DFT results

1. cubic AlCr [Pm-3m, No. 221]: r2SCAN net magnetic moment 0.0 μB/atom
2. Fe2TeS6 [P42/mnm], at 5 GPa: r2SCAN net magnetic moment 0.5 μB/atom
3. tetragonal Ag2CoSiTe4 [I-42m, No. 121], +2.4% biaxial strain in (001), no Poisson relaxation: vdW-DF-cx net magnetic moment 0.4 μB/atom
4. TiNiSi-type CoMnSi, +3% equibiaxial strain in (001): AM05 net magnetic moment 1.2 μB/atom
5. tetragonal Fe6InSb [P4/mmm, No. 123], +1.2% equibiaxial strain in (001): r2SCAN net magnetic moment 2.0 μB/atom
6. trigonal HfS4V [P-3m1, No. 164]: HISS net magnetic moment 0.2 μB/atom
7. trigonal Ag4Co3Cu5 [P3m1, No. 156]: r2SCAN net magnetic moment 0.5 μB/atom
8. monoclinic Cr7Ga3 [C2/m, No. 12], under uniaxial strain of +4.5% in the [010] direction, other dimensions fixed: PBEsol (remark: doubtful) net magnetic moment 0.3 μB/atom
9. trigonal Na2IrF6 (disodium hexafluoroiridate) [P-31m, No. 162], 7.5 GPa: PBEsol net magnetic moment 0.1 μB/atom
10. tetragonal MnTe (manganese monotelluride) [P42/mnm, No. 136]: rMS-RPBEl (remark: not the ground state) net magnetic moment 2.5 μB/atom
11. monoclinic Co3Fe2In [C2/m, No. 12]: LDA net magnetic moment 1.6 μB/atom
12. cubic GaMnPd2 [Fm-3m, No. 225], 5 GPa: WC net magnetic moment 1.0 μB/atom
13. cubic Al2Ni [Fm-3m, No. 225], cell parameters taken from PdAl2: r2SCAN net magnetic moment 0.0 μB/atom
14. orthorhombic CrFeIr2 [Pmmm, No. 47], +3% equibiaxial strain in (001): HSE06 (remark: doubtful: the run may have ended in a false, metastable or unconverged electronic or spin state) net magnetic moment 1.0 μB/atom
15. Fe2Zn3Ge [P63/mmc]: r2SCAN net magnetic moment 0.9 μB/atom
16. Cs3MnO4 [I-42m], on the lattice of Cs3ReO4: PBEsol+U net magnetic moment 0.2 μB/atom